DFT results

According to vdW-DF3-opt1, rhombohedral Ge3 Si3 Sn4 (R3m) has a theoretical energy gap of 0.00 eV. At the LDA level, Pb2AlTaO6 (Fm-3m) (remark: doubtful: it includes the strain energy of another functional's geometry) shows a formation enthalpy of -2.57 eV/atom. According to r²SCAN, cubic Al8 As7 N1 (F-43m) has a ρ_calc of 3.744 g/cm^3, a mean nearest-neighbor separation of 2.296 angstrom, a unit-cell parameter a of 11.02 angstrom, an average distance from As to its 4 nearest neighbors of 2.440 angstrom and an average distance from N to its 4 nearest neighbors of 2.073 angstrom. According to MS1, monoclinic As2 Ca2 Cd1 Mg1 Sb2 Sr2 (Cm) has a hole effective mass m_h* harmonically averaged over directions of 0.392 m0 and a mixing enthalpy with respect to Cmc21 SrCaMgAsSb and Cmc21 SrCaCdAsSb of 0.052 meV/atom. At the HISS level, tetragonal Pt5Ag4 intermetallic (I4/mmm) shows a mean atomic volume of 15.9 Å³ per atom. According to r²SCAN, hexagonal tantalum titanium vanadium nitride (Ta3TiV2N6) (P-6) has a mean atomic volume of 10.4 Å³ per atom. According to PET-MAD-S 1.6+D3(BJ) (machine-learned potential), trigonal Mg1 O6 Te1 Zr1 (P312) has a mean atomic volume of 11.9 Å³ per atom. According to r²SCAN, tetragonal magnesium zinc oxide (MgZn2O3) (I4/mmm) ((001)-plane biaxial strain: -0.8%) has a unit-cell parameter a of 2.984 angstrom, a lattice parameter c of 12.85 angstrom, a ρ_calc of 5.894 g/cm^3, a mean nearest-neighbor separation of 2.110 angstrom, a shortest Zn–neighbor distance in the first coordination shell of 2.110 angstrom and a maximum first-shell bond length around zinc of 2.159 angstrom. According to r²SCAN, triclinic Ga4 Se3 Te3 (P1) (pressurized to 8 GPa) (remark: doubtful: two programs disagree under PBEsol) has a lattice parameter c of 6.709 angstrom. According to HSE06, rhombohedral indium gallium aluminum phosphide (In3Ga2Al2P7) (R3m) has a theoretical direct band gap of 1.950 eV. According to PET-OMAD-S (machine-learned potential), rhombohedral lanthanum lead tin oxide (La2PbSnO6) (R-3) has a Voigt–Reuss–Hill shear modulus of 31.12 GPa, an E_VRH of 84.03 GPa, a stiffness matrix element C11 of 169.1 GPa, a stiffness matrix element C12 of 101.2 GPa, a stiffness matrix element C13 of 59.01 GPa and a stiffness matrix element C33 of 107.4 GPa. At the PET-OMat-S (machine-learned potential) level, tetragonal strontium niobium tin oxide (Sr2NbSnO6) (I4/m) (remark: without LO-TO splitting) shows a highest optical phonon frequency at Γ of 495 cm⁻¹. At the r2SCAN+D3(BJ) level, monoclinic S3 Se1 Te2 Zr3 (Cm) ((001)-plane biaxial strain: +3%) shows a mean atomic volume of 27.5 Å³ per atom. According to PET-OMat-S (machine-learned potential), monoclinic cobalt indium silicide (CoInSi) (P2_1/m) has a mean atomic volume of 15.8 Å³ per atom. At the PBEsol level, tetragonal Mg2Nb2Zr intermetallic (I4/mmm) (constrained to the Mg2Hf2Zr lattice) (remark: without LO-TO splitting) shows a highest optical phonon frequency at Γ of 216 cm⁻¹. According to PET-MAD-S 1.6 (machine-learned potential), hexagonal titanium (Ti) (P6/mmm) (uniaxial strain ∥ [0001]: +0.75%) has a lowest zone-center optical phonon frequency (negative if imaginary) of 138.8 cm⁻¹. According to PET-OMAD-S (machine-learned potential), tetragonal LaRu2Ga2 intermetallic (I4/mmm) (remark: doubtful: it relaxed to a cell whose proportions differ from the given one's by over 8%) has a mean atomic volume of 18.3 Å³ per atom. At the r2SCAN+rVV10 level, trigonal S1 Se3 Ti1 W1 (P3m1) (remark: without LO-TO splitting) shows a highest optical phonon frequency at Γ of 391 cm⁻¹. At the HSE06+D3(BJ) level, Se (P3221) shows a theoretical direct band gap of 1.989 eV. In the lab, Se (β, P21/c) shows a band gap of 1.74 eV. According to HSEsol, Cu4PtAl5 (P4/mmm) has an electronic density of states near the Fermi level (within about 0.2 eV) of 0.188 states/eV per atom. According to PBEsol, tetragonal barium tungsten selenide (BaWSe4) (I4_1/amd) (remark: doubtful) has an ε_∞ (isotropic average) of 5.955 and a long-wavelength index of refraction (isotropic average) of 2.440. At the r²SCAN level, orthorhombic MgIr3 intermetallic (Imm2) shows a unit-cell parameter a of 2.748 angstrom, a lattice parameter b of 8.797 angstrom, a lattice parameter c of 4.760 angstrom, a ρ_calc of 17.34 g/cm^3, a mean nearest-neighbor separation of 2.662 angstrom and an average distance from Mg to its 12 nearest neighbors of 2.737 angstrom. According to r²SCAN, monoclinic As1 N3 Si2 (P2_1) has a hole effective mass m_h* harmonically averaged over directions of 0.790 m0. According to HSE06, rhombohedral cadmium mercury zinc sulfide (CdHgZn2S4) (R3m) (uniaxial strain ∥ [11-20]: -3%) has a mean atomic volume of 22.5 Å³ per atom.